Calculated properties

ScPdCu4 (F-43m, #216) | DFT-HSE06 (remark: doubtful: it includes the strain energy of another functional's geometry) | enthalpy of formation: -0.36 eV per atom
BaSr4Ca8 (C2/m, #12) | DFT-r2SCAN | enthalpy of formation: 0.02 eV per atom
Ga4Al3N7 (Cm, #8) | PET-OMat-S (machine-learned potential) | enthalpy of formation: -0.91 eV per atom
Co3Pd3Ni (R3m, #160) | DFT-PBEsol | enthalpy of formation: 0.09 eV per atom
Mo2Si5C7 (R3m) | MS-PBEl (remark: doubtful: it includes the strain energy of another functional's geometry) | enthalpy of formation: 0.04 eV per atom
IrCoAl2 (P4/mmm, #123) | MACE-MPA-0 (machine-learned potential) | enthalpy of formation: -0.77 eV per atom
CsHg (P-1, #2) | DFT-HSE06 | enthalpy of formation: -0.22 eV per atom
MgYSc4 (P4/mmm, #123) | DFT-PBEsol | enthalpy of formation: 0.02 eV per atom
RbGeF2Cl (P21/m, #11) | DFT-HSE06 | enthalpy of formation: -2.16 eV per atom
Ir5Cu2 (Immm, #71) | DFT (LDA) (remark: doubtful: it includes the strain energy of another functional's geometry) | enthalpy of formation: 0.12 eV per atom
HfZrCoSi2 (C2/m, #12) | DFT-HSE06 (remark: doubtful: it includes the strain energy of another functional's geometry) | enthalpy of formation: -0.83 eV per atom
Ni8Au (I4/mmm, #139) | DFT-r2SCAN | enthalpy of formation: 0.06 eV per atom